Computed values

[r2SCAN+rVV10] LiCa3SiCl3 (Pm-3m): average volume per atom = 24.1 Å³ per atom
[r2SCAN+rVV10] Na2InPb (P4/mmm): average volume per atom = 26.4 Å³ per atom
[r2SCAN+rVV10] SiBrCl (P2_1/m): average volume per atom = 29.5 Å³ per atom
[r2SCAN meta-GGA] BaMg3In (I4mm): average volume per atom = 31.0 Å³ per atom